Simulation summary

| compound | space group | functional | remark | result |
|---|---|---|---|---|
| ordered Mg0.5Cd0.5S0.75Se0.25 | #25 | HSE06 hybrid DFT | - | volume 24.9 Å³/atom |
| As2TeZn | #160 | rev-vdW-DF2 | - | energy of formation -0.07 eV/atom |
| Co4IrTi | #216 | vdW-DF | - | density of states within about 0.2 eV of the Fermi level 1.257 states/eV per atom; spin polarisation near the Fermi level -60.23 %; largest spin moment on one atom 1.413 μB |
| CrF4Ge | #15 | PET-OMat-S (machine-learned potential) | not the ground state | volume 14.6 Å³/atom |